{"formula": "Ag3Mg2SbO6", "sg": "R-3c", "case": "plane: (0 0 1), donors: 10, acceptors: 10, bias: 0.3, permittivity: 2", "xc": "HSE06 with spin-orbit coupling", "theoretical minimum direct gap minus fundamental gap [eV]": 0.00, "n-region electron density-of-states mass mde [mₑ]": 0.49}
{"formula": "CaS3", "sg": "Aea2", "case": "plane: (0 0 1), donors: 10, acceptors: 10, bias: 0.3, permittivity: 9.74", "xc": "HSE06 with spin-orbit coupling", "theoretical minimum direct gap minus fundamental gap [eV]": 0.00, "n-region electron density-of-states mass mde [mₑ]": 1.00}